Within HSE06, Cl as an interstitial at the interface of Si0.5Ge0.5 on Ge(001) (1.55×10¹⁴ per cm²) (remark: the alloy is an ordered stand-in) is found to have a segregation energy from bulk Ge of -0.21 eV, a bulk-to-interface segregation energy ΔE_seg (Si0.5Ge0.5 bulk reference) of 0.01 eV and a ΔE for impurity transfer (bulk Ge → bulk Si0.5Ge0.5) of -0.21 eV. Sn in place of Si at the interface of C49-TiSi2(131) on Si(111) (0.65×10¹⁴ per cm²) was studied in r²SCAN (remark: a nearly equal site gives another shift; an idealized interface; this method failed its lab check), where its segregation energy from bulk Si equals -0.35 eV, its ΔE_seg from C49-TiSi2 equals -1.06 eV and its change in n-type Schottky barrier height (doped − undoped) equals -0.09 eV.